Calculated properties

## YCu4 [I4/mmm], (001) surface, 8.9 Å film
GGA-PBEsol results
near-Fermi-level density of states (DOS, window half-width ≈ 0.2 eV): 0.561 states/eV per atom

## Li3NbO4 [I-43m]
LDA results
remark: doubtful: it includes the strain energy of another functional's geometry
E_f: -2.8 eV atom⁻¹

## Mg4RhNi(110) surface [P4/mmm], 11.0 Å thick
HSEsol results
E_vac − EF: 4.0 eV

## VP4 [C2/c]
mBEEF results
remark: doubtful: it includes the strain energy of another functional's geometry
E_f: -0.3 eV atom⁻¹